DFT results

Task: estimate the DFT-PBEsol result for rock-salt hafnium(III) nitride [Fm3̄m] (r2SCAN-optimized geometry).
Answer: ρλ at constant λ 6.55 ×10⁻¹⁶ Ω m²

Q: What does DFT-r2SCAN give for orthorhombic Al₄LuNi [Cmcm] (r2SCAN-optimized geometry with lattice parameters a < c < b)?
A: The resistivity–mean free path product for transport along a, constant-λ approximation is 11.7 ×10⁻¹⁶ Ω m², the ρ₀λ product along b (constant mean free path approximation) is 36.9 ×10⁻¹⁶ Ω m², the product of bulk resistivity and electron mean free path for current along c, with constant mean free path is 14.2 ×10⁻¹⁶ Ω m² and the product of bulk resistivity and electron mean free path ρ0λ (constant λ, conductivity averaged over directions) is 16.4 ×10⁻¹⁶ Ω m².

Q: What does r2SCAN + spin-orbit coupling give for half-Heusler BiCuMg [F4̄3m] (r2SCAN-optimized geometry)?
A: The ρλ at constant λ is 40.3 ×10⁻¹⁶ Ω m².

Task: estimate the DFT-HSE06 result for tetragonal Ir₅Sn₇ [I4mm] (r2SCAN-optimized geometry).
Answer: resistivity–mean free path product for transport along a, constant-λ approximation 27.6 ×10⁻¹⁶ Ω m², product of bulk resistivity and electron mean free path for current along c, with constant mean free path 55.1 ×10⁻¹⁶ Ω m² and product of bulk resistivity and electron mean free path ρ0λ (constant λ, conductivity averaged over directions) 33.2 ×10⁻¹⁶ Ω m²

Task: estimate the r2SCAN + spin-orbit coupling result for hexagonal AuSnY [P6₃mc] (r2SCAN-optimized geometry).
Answer: resistivity–mean free path product for transport along a, constant-λ approximation 104 ×10⁻¹⁶ Ω m², product of bulk resistivity and electron mean free path for current along c, with constant mean free path 197 ×10⁻¹⁶ Ω m² and product of bulk resistivity and electron mean free path ρ0λ (constant λ, conductivity averaged over directions) 123 ×10⁻¹⁶ Ω m²

Task: estimate the DFT-r2SCAN result for orthorhombic B₄Mg₂Ru₅ [Pbam] (r²SCAN geometry, c < a < b setting).
Answer: resistivity–mean free path product for transport along a, constant-λ approximation 31.5 ×10⁻¹⁶ Ω m², ρ₀λ product along b (constant mean free path approximation) 18.5 ×10⁻¹⁶ Ω m², product of bulk resistivity and electron mean free path for current along c, with constant mean free path 11.4 ×10⁻¹⁶ Ω m² and product of bulk resistivity and electron mean free path ρ0λ (constant λ, conductivity averaged over directions) 17.3 ×10⁻¹⁶ Ω m²

Task: estimate the DFT-r2SCAN result for hexagonal Al₃LuNi₂ [P6/mmm] (r2SCAN-optimized geometry).
Answer: resistivity–mean free path product for transport along a, constant-λ approximation 17.5 ×10⁻¹⁶ Ω m², product of bulk resistivity and electron mean free path for current along c, with constant mean free path 13.2 ×10⁻¹⁶ Ω m² and product of bulk resistivity and electron mean free path ρ0λ (constant λ, conductivity averaged over directions) 15.8 ×10⁻¹⁶ Ω m²

Q: What does DFT-PBEsol give for orthorhombic In₂Ir [Fddd] (r2SCAN-relaxed structure, a < b < c)?
A: The resistivity–mean free path product for transport along a, constant-λ approximation is 12.0 ×10⁻¹⁶ Ω m², the ρ₀λ product along b (constant mean free path approximation) is 15.9 ×10⁻¹⁶ Ω m², the product of bulk resistivity and electron mean free path for current along c, with constant mean free path is 15.3 ×10⁻¹⁶ Ω m² and the product of bulk resistivity and electron mean free path ρ0λ (constant λ, conductivity averaged over directions) is 14.2 ×10⁻¹⁶ Ω m².

Q: What does DFT-r2SCAN give for monoclinic Au₂Ca₅ [C2/c] (r2SCAN-relaxed structure, b < c < a)?
A: The product of bulk resistivity and electron mean free path ρ0λ (constant λ, conductivity averaged over directions) is 22.0 ×10⁻¹⁶ Ω m².

Q: What does DFT-HSE06 give for orthorhombic MoPt₂ [Immm] (r2SCAN-relaxed structure, a < b < c) (remark: the lattice has imaginary phonons at 295 K in one or more functionals)?
A: The resistivity–mean free path product for transport along a, constant-λ approximation is 5.13 ×10⁻¹⁶ Ω m², the ρ₀λ product along b (constant mean free path approximation) is 10.7 ×10⁻¹⁶ Ω m², the product of bulk resistivity and electron mean free path for current along c, with constant mean free path is 16.6 ×10⁻¹⁶ Ω m² and the product of bulk resistivity and electron mean free path ρ0λ (constant λ, conductivity averaged over directions) is 8.61 ×10⁻¹⁶ Ω m².

Q: What does LAK give for C15 CaPd2 [Fd-3m] (r2SCAN structure)?
A: The ρλ at constant λ is 18.6 ×10⁻¹⁶ Ω m².

Q: What does r2SCAN + spin-orbit coupling give for CsCl-type CaTl [Pm3̄m] (r2SCAN-optimized geometry)?
A: The ρλ at constant λ is 13.1 ×10⁻¹⁶ Ω m².

Task: estimate the LAK result for hexagonal Cu₃Sn [P6₃/mmc] (remark: not checked against measurements).
Answer: resistivity–mean free path product for transport along a, constant-λ approximation 9.81 ×10⁻¹⁶ Ω m², product of bulk resistivity and electron mean free path for current along c, with constant mean free path 9.86 ×10⁻¹⁶ Ω m² and direction-averaged ρ₀λ product (constant mean free path approximation) 9.82 ×10⁻¹⁶ Ω m²

Q: What does LAK give for orthorhombic IrZr [Cmcm] (remark: not checked against measurements)?
A: The resistivity–mean free path product for transport along a, constant-λ approximation is 9.53 ×10⁻¹⁶ Ω m², the ρ₀λ product along b (constant mean free path approximation) is 52.5 ×10⁻¹⁶ Ω m², the product of bulk resistivity and electron mean free path for current along c, with constant mean free path is 21.1 ×10⁻¹⁶ Ω m² and the direction-averaged ρ₀λ product (constant mean free path approximation) is 17.5 ×10⁻¹⁶ Ω m².

Task: estimate the r2SCAN + spin-orbit coupling result for orthorhombic LaZn₄ [Cmcm] (r²SCAN geometry, c < a < b setting).
Answer: resistivity–mean free path product for transport along a, constant-λ approximation 19.6 ×10⁻¹⁶ Ω m², ρ₀λ product along b (constant mean free path approximation) 19.0 ×10⁻¹⁶ Ω m², product of bulk resistivity and electron mean free path for current along c, with constant mean free path 14.1 ×10⁻¹⁶ Ω m² and product of bulk resistivity and electron mean free path ρ0λ (constant λ, conductivity averaged over directions) 17.2 ×10⁻¹⁶ Ω m²

Task: estimate the TASK result for tetragonal Rh₂Si₂Y [I4/mmm] (remark: not checked against measurements).
Answer: resistivity–mean free path product for transport along a, constant-λ approximation 18.1 ×10⁻¹⁶ Ω m², product of bulk resistivity and electron mean free path for current along c, with constant mean free path 11.4 ×10⁻¹⁶ Ω m² and direction-averaged ρ₀λ product (constant mean free path approximation) 15.1 ×10⁻¹⁶ Ω m²